Computed values

crystal & system & functional & remark & ¹⁷O quadrupolar coupling constant C_Q [MHz] \\
\hline
non-crystalline In–Ga–Zn oxide with [In]:[Ga]:[Zn] = 3:2:1 & O atom (bonded to 2 Ga and 2 Zn; to 2 Ga and 1 Zn without the defect; 3.69 Å from the defect) at an O vacancy (charge +2; the missing O was bonded to 1 In and 2 Ga; nearest metals In at 2.3 Å, Ga at 2.3 Å, Ga at 2.4 Å, In at 2.9 Å and In at 3.4 Å) & LAK on r²SCAN geometries & such values missed their lab check; a learned potential made the glass; includes a lasting rearrangement of the glass & 2.69 \\
amorphous In-Ga oxide (In:Ga = 1:5) & O atom (bonded to 3 Ga at 1.87 to 2.03 Å), defect-free, quenched sample 5 & r²SCAN with semicore states & such values missed their lab check; a learned potential made the glass & 5.38 \\